DFT results

compound; space group; system; method; remark; density of states N(E) averaged over approximately EF ± 0.2 eV [states/eV per atom]
MgRhZn(001) surface; I4/mmm, #139; d_slab = 6.8 Å; DFT (PBEsol); doubtful; 0.334
KAgF5(100) surface; C2/m, #12; d_slab = 12.7 Å; DFT (PBEsol); -; 0.074
HfVGa(100) surface; P4/nmm, #129; d_slab = 3.7 Å; hybrid DFT (HSE06); -; 0.808
Y2Pd2In(100) surface; P4/mbm, #127; d_slab = 3.8 Å; r2SCAN+SOC; doubtful; 0.696
Mo6Ni7(10-11) surface; R-3m, #166; d_slab = 4.0 Å; DFT (r2SCAN); -; 1.123
AgInBi; Immm; -; DFT (PBEsol); -; 0.408
Ru3Co; P63/mmc; (0001) surface, 8.3 Å film; DFT (r2SCAN); -; 1.093
Mg5AgSn4(110) surface; P4/mmm, #123; d_slab = 7.0 Å; WC; doubtful; 0.495